{"compound": "GdB3O6", "space_group": "C2/c", "method": "GGA-PBEsol", "highest spin moment of any atom [Bohr magnetons]": 6.796}